Within HSE06 hybrid DFT, Ni substituting for Ge in tetragonal germania (charge -1, spin 1/2, about D2h symmetry, nucleus: Ge with 6 O at 1.87 to 1.94 Å, 3.4 Å from the atom with the most spin, mean of 4 alike) is found to have a ⁷³Ge quadrupolar coupling constant of 14.9 MHz, an asymmetry of the EFG tensor of 0.40 and a spin-up minus spin-down electron count in the atom's Voronoi cell of 0.001 electrons.

Within HSE06 hybrid DFT, the complex formed by Ge substituting for Al and Hf substituting for Al in corundum (aluminum oxide) (charge +1, spin 1/2, about C3 symmetry, nucleus: Ge with 3 O at 1.83 Å, part of the defect and with the most spin) (remark: this charge is never the stable one) is found to have a ⁷³Ge quadrupolar coupling constant of 14.4 MHz, an asymmetry of the EFG tensor of 0.00, a spin-up minus spin-down electron count in the atom's Voronoi cell of 0.402 electrons, an integrated s spin density inside the atomic PAW sphere of 0.291 electrons, a local p-channel spin population (PAW-sphere projection) of 0.106 electrons and a d-projected spin magnetization within the atom's PAW sphere of 0.004 electrons.

The complex formed by Ca substituting for Al and Ge substituting for Al in wurtzite aluminum nitride (charge +1, spin 1/2, about C1 symmetry, nucleus: Ge with 4 N at 1.81 to 1.88 Å, part of the defect, 5.25 Å from the atom with the most spin) was studied in r2SCAN on HSE06 geometries, where its ⁷³Ge quadrupolar coupling constant equals 18.4 MHz and its spin-up minus spin-down electron count in the atom's Voronoi cell equals 0.000 electrons.

The complex formed by Ge substituting for La and N substituting for O in A-lanthana (charge +3, spin 1/2, on the O site with 4 La at a mean 2.39 Å, about C1 symmetry, nucleus: Ge with 3 O at 1.75 to 1.77 Å and 1 N at 1.91 Å, part of the defect, 1.91 Å from the atom with the most spin) was studied in r2SCAN on HSE06 geometries, where its ⁷³Ge quadrupolar coupling constant equals 28.9 MHz and its spin-up minus spin-down electron count in the atom's Voronoi cell equals -0.002 electrons.